First-principles data

Formula & Symmetry & Theory & Remark & Result & measured \\
\hline
GdLuO3 & Pnma & DFT-r2SCAN & - & Néel transition temperature 3.9 K; T$_{MF}$ 5.3 K; paramagnetic Curie temperature θ$_p$ -4.7 K; energy span of the magnon dispersion 0.41 meV; highest magnon speed 0.15 km/s & - \\
Cs$_3$Ac$_2$PaTe$_6$ & C2/m & r²SCAN+rVV10 & - & minimum protactinium–tellurium bond distance d$_{min}$ 3.20 Å; minimum actinium–tellurium bond distance d$_{min}$ 3.34 Å; minimum cesium–tellurium bond distance d$_{min}$ 3.79 Å & - \\
C$_{14}$H$_6$S$_4$ & C2/c & r²SCAN+rVV10 & - & electron effective mass along an axis tilted 4 degrees from [101] 1.8 m_e; electron effective mass along an axis tilted 8 degrees from [10$\bar{1}$] 6.3 m_e; electron effective mass along the b axis 15 m_e & - \\
PrHBrCl & R3m & r²SCAN+rVV10 & 4f levels left out & distance to the convex hull 1 meV atom⁻¹; volumetric mass density 4.60 g/cm³ & - \\
CaNi(CO$_3$)$_2$ & R$\bar{3}$ & r²SCAN+U & - & in-plane electron effective mass m*$_{ab}$ 3.8 m_e; electron effective mass along the c axis 14 m_e & - \\
ytterbium hexaboride (YbB$_6$) & Pm$\bar{3}$m & DFT-r2SCAN & - & K$_0$ 161 GPa & bulk modulus 166 GPa (single crystal, 200 K, ultrasonic) \\
C18H10FeN6Ni & Pnnm & r²SCAN+rVV10 & - & distance to the convex hull 340 meV atom⁻¹; cohesive energy of the solid 5.39 eV/atom; volumetric mass density 1.77 g/cm³ & - \\
C$_7$H$_8$O$_2$ & P2$_1$/c & r²SCAN+rVV10 & - & mean Bader atomic volume of carbon 8.8 Å^3; mean Bader atomic volume of hydrogen 6.0 Å^3; mean Bader atomic volume of oxygen 15.6 Å^3 & - \\